Simulation summary

[B3LYP-D4/C-PCM with no outer waters] aqueous [Sc(SO4)2(H2O)4]⁻, pentagonal bipyramidal, singlet, ligand bound by 3 sulfuryl O; ligand, in any protonation state: sulfate: O-H bond length of the most positive H = 0.971 Å, zero-point energy = 352.4 kJ/mol, coordination number of Sc = 7
[B3LYP-D4/C-PCM with no outer waters] [TaO(C6H5O7)(OH)2]2- (solvent: water), distorted octahedral, singlet, ligand bound by 1 alcohol O and 2 carboxyl O, protonated at carboxyl O; ligand, in any protonation state: citrate: O-H bond length of the most positive H = 0.969 Å, zero-point energy = 384.2 kJ/mol, coordination number of Ta = 6
[B3LYP-D4/C-PCM with no outer waters] As(C3H2O4)(OH)2⁻ (aq), seesaw, singlet, ligand bound by 2 carboxyl O; ligand, in any protonation state: malonate: O-H bond length of the most positive H = 0.974 Å, zero-point energy = 212.3 kJ/mol, coordination number of As = 4
[B3LYP-D4/C-PCM with no outer waters] aqueous [Ga(NO3)3(H2O)3], octahedral, singlet, ligand bound by 3 O; ligand, in any protonation state: nitrate: O-H bond length of the most positive H = 0.974 Å, zero-point energy = 331.2 kJ/mol, coordination number of Ga = 6
[B3LYP-D4/C-PCM with no outer waters] Sr(C3H3O4)(H2O)6⁺ (aq), dodecahedral, singlet, ligand bound by 2 carboxyl O, protonated at carboxyl O; ligand, in any protonation state: malonate: O-H bond length of the most positive H = 0.969 Å, zero-point energy = 536.1 kJ/mol, coordination number of Sr = 8
[B3LYP-D4/C-PCM with no outer waters] Mn(C3H3O4)(H2O)4⁺ (aq), octahedral, sextet, ligand bound by 2 carboxyl O, protonated at carboxyl O; ligand, in any protonation state: malonate: O-H bond length of the most positive H = 0.978 Å, zero-point energy = 423.7 kJ/mol, coordination number of Mn = 6
[B3LYP-D4/C-PCM with no outer waters] Ce(C2H6O7P2)(H2O)6⁺ (aq), capped square antiprismatic, doublet, ligand bound by 1 alcohol OH and 2 phosphoryl O, protonated at coordinated alcohol O and phosphoryl O ×2; ligand, in any protonation state: 1-hydroxyethane-1,1-diphosphonate: O-H bond length of the most positive H = 0.973 Å, zero-point energy = 655.9 kJ/mol, coordination number of Ce = 9
[B3LYP-D4/C-PCM with no outer waters] [Hf(C7H3NO4)(OH)2(H2O)2]⁰(aq), pentagonal bipyramidal, singlet, ligand bound by 2 carboxyl O and 1 ring N; ligand, in any protonation state: dipicolinate: O-H bond length of the most positive H = 0.971 Å, zero-point energy = 443.7 kJ/mol, coordination number of Hf = 7